DFT results

Calculations on YGaN2 in R3m (on the lattice of ScGaN2) with PBEsol (remark: without LO-TO splitting) yield a top optical phonon of 803 cm⁻¹. Calculations on Cu2ZrTe3 in C2/m (at 6 GPa) with PBEsol (remark: without LO-TO splitting) yield a top optical phonon of 256 cm⁻¹. Calculations on Sc4As3Se in Cmmm (constrained to the Sc4Sb3Se lattice) with PBEsol (remark: without LO-TO splitting) yield a top optical phonon of 220 cm⁻¹. Calculations on rubidium dichloroiodide (RbICl2) in P6_3/mmc with PBEsol (remark: without LO-TO splitting) yield a top optical phonon of 283 cm⁻¹. With PBEsol, we obtain for AlZnRbBr6 in P312 (remark: without LO-TO splitting) a top optical phonon of 314 cm⁻¹. With r2SCAN, we obtain for NbAl2 in Cmmm (remark: without LO-TO splitting) a top optical phonon of 385 cm⁻¹. With PET-OMat-S (machine-learned potential), we obtain for VBi2O5 in Cmc2_1 (remark: without LO-TO splitting) a top optical phonon of 804 cm⁻¹. Calculations on Hg6MgTe7 in R3m (+0.8% uniaxial deformation along [0001]) with PET-MAD-S 1.6+D3(BJ) (machine-learned potential) (remark: without LO-TO splitting) yield a top optical phonon of 267 cm⁻¹. Calculations on TaCuIr2 in Fm-3m with r2SCAN (remark: without LO-TO splitting) yield a top optical phonon of 195 cm⁻¹. With r2SCAN+rVV10, we obtain for PtZrS3Te in P3m1 (constrained to the ZrHfS3Te lattice) (remark: without LO-TO splitting) a top optical phonon of 318 cm⁻¹. With PET-MAD-S 1.6 (machine-learned potential), we obtain for CuAuTiMg in F-43m (remark: without LO-TO splitting) a top optical phonon of 275 cm⁻¹. Calculations on ordered In0.5Ga0.5As0.5P0.5 in P-4m2 (-1.5% uniaxial deformation along [001]) with GFN1-xTB (tight binding) (remark: without LO-TO splitting) yield a top optical phonon of 350 cm⁻¹. Calculations on ZnSc2Si2 in P4/mbm with MACE-MPA-0 (machine-learned potential) (remark: without LO-TO splitting) yield a top optical phonon of 384 cm⁻¹. Calculations on Ag2CaS2 in P-3m1 with PBEsol (remark: without LO-TO splitting) yield a top optical phonon of 259 cm⁻¹. With SevenNet-0 (machine-learned potential), we obtain for Zr2Nb in P6/mmm (remark: without LO-TO splitting) a top optical phonon of 151 cm⁻¹. With PBEsol, we obtain for ordered Mn2Ga0.5Al0.5 in Cmmm (under biaxial strain of -1.2% in the (001) plane) (remark: without LO-TO splitting) a top optical phonon of 382 cm⁻¹. With PBEsol, we obtain for WAl2O6 in P-31m (remark: without LO-TO splitting) a top optical phonon of 860 cm⁻¹. Calculations on Hg3SSe2 in P31m with r2SCAN (remark: without LO-TO splitting) yield a top optical phonon of 253 cm⁻¹. With HSE03, we obtain for Rh2ZnIn in P4/mmm (remark: without LO-TO splitting) a top optical phonon of 211 cm⁻¹. With r2SCAN, we obtain for antiperovskite AlGd3C (under biaxial strain of -2.4% in the (001) plane) (remark: without LO-TO splitting) a top optical phonon of 312 cm⁻¹. Calculations on Au3Ru in Cmmm with BEEF-vdW (remark: without LO-TO splitting) yield a top optical phonon of 156 cm⁻¹. Calculations on La3N2 in R-3m (on the lattice of Y3N2) with r2SCAN+D3(BJ) (remark: without LO-TO splitting) yield a top optical phonon of 457 cm⁻¹. With HISS, we obtain for rock-salt yttrium nitride in Fm-3m (+1.5% biaxial (001) strain at constant perpendicular cell length) (remark: without LO-TO splitting) a top optical phonon of 253 cm⁻¹. Calculations on AlSc2YN4 in R3m with PBEsol (remark: without LO-TO splitting) yield a top optical phonon of 665 cm⁻¹.